DFT results

Q: What does transition-state theory on optB88-vdW//r2SCAN+rVV10 give for the reaction Ru(tmm)(CO)3 → RuC7H6O3* (in which its C bonds to the surface's O; Ru(tmm)(CO)3 = tricarbonyl(trimethylenemethane)ruthenium) on bare amorphous HfO2 (1.19 nm² cell, gas at 10 Pa) (remark: r2SCAN+rVV10 missed its lab check on sticking probabilities; one patch of a glass that a learned potential made)?
A: The log10(k_−1/s⁻¹) for the reverse step at 250 °C is 9.5.

Q: What does optB88-vdW//r2SCAN+rVV10 give for the reaction AlHMe2 → AlMe2* + H* (AlHMe2 = hydridodimethylaluminium) at a full inhibitor layer of butanethiol (bound by BuSH → C4H9S* + ½ H2; 6.1 per nm²) on clean Cu(111) surface (A = 1.48 nm² per cell) (remark: not checked against measurements; the top may be a constrained point on the way into the layer)?
A: The ΔE‡ relative to the separated reactants is 1.91 eV.

Task: estimate the transition-state theory on rev-vdW-DF2//r2SCAN+rVV10 result for the reaction Ru(acac)3 → C15H20O6Ru* + H* (by C-H scission; Ru(acac)3 = tris(acetylacetonato)ruthenium) at a full inhibitor layer of acetic acid (bound by AcOH → C2H3O2* + ½ H2; 7.6 per nm²) on clean Ru(0001) surface (A = 1.57 nm², P = 10 Pa) (remark: not checked against measurements; a higher saddle may lie on the way; a product has no bond to the surface, and might desorb; assumes that the H is carried off; the inhibitors move aside, over an unknown barrier; with estimated vibrations).
Answer: log10 of the net rate per site in s⁻¹ at 150 °C, for this reaction in the absence of competing ones -32.2, log10 of the net rate per site in s⁻¹ at 250 °C, for this reaction in the absence of competing ones -27.3 and log10 of the net rate per site in s⁻¹ at 350 °C, for this reaction in the absence of competing ones -24.0

Q: What does r2SCAN+rVV10 give for the reaction Mo(PhEt)(PhEt·H)* + H2 → MoH(PhEt)* + PhEt·H2 on methylated amorphous SiO2 (a model of SiOCH), with 2.8 Si-CH3 and 1.4 OH per nm², carrying the product of O-H* + Mo(PhEt)2 → O-Mo(PhEt)(PhEt·H)* (1.45 nm² cell) (remark: not checked against measurements; one patch of a glass that a learned potential made; the precursor's own reaction is doubtful; the slab may have a lower form)?
A: The ΔE_rxn (separated reactants → adsorbed products) is 0.56 eV, the ΔEr for non-interacting reactants going to non-interacting products is 1.13 eV and the E_des of the gaseous product is 0.57 eV.

Task: estimate the optB88-vdW//r2SCAN+rVV10 result for the reaction RuO4 → RuO4* (between the inhibitors) at a full inhibitor layer of 1-hexyne (bound by BuCCH → C6H9* + ½ H2; 5.6 per nm²) on clean TiN(100) (A = 1.78 nm² per cell) (remark: not checked against measurements; other bonds change too; the inhibitors move aside, over an unknown barrier).
Answer: ΔE_rxn (separated reactants → adsorbed products) -5.03 eV

Task: estimate the transition-state theory on r2SCAN+rVV10 result for SiH3(NSi2H6) adsorbed on a full inhibitor layer of butanethiol (bound by BuSH → C4H9S* + ½ H2; 6.1 per nm²), less one molecule per cell, on clean W(110) surface (A = 1.48 nm² per cell) (remark: not checked against measurements; the reference layer relaxed to a lower form; with estimated vibrations).
Answer: common logarithm of k_des in s⁻¹ for the molecularly adsorbed species leaving intact at 150 °C 12.6